DFT results

Within our DFT code (PBE, 216 sites), NV in diamond (charge state −1, cap: Si, side: Si, strain: (−1.4, +0.4, +1)%) is found to have a D value of 2372 MHz, an E of 58.0 MHz and a ¹³C Fermi contact term at C1 of 138 MHz.
VV⁰ (side Ge, back Ge) in 3C-SiC at strain ε = (0, +2, −2)% was studied in our DFT code (PBE, 216 sites), where its D value equals 881.3 MHz, its ¹³C Fermi contact term at C1 equals 80.5 MHz and its dipolar coupling constant b for ¹³C on site C1 equals 21.3 MHz.
Within VASP (PBE), NV⁻ in 3C-SiC with back Ge at (−2, +2, −2)% strain is found to have a D value of 1598 MHz and an E of 151 MHz.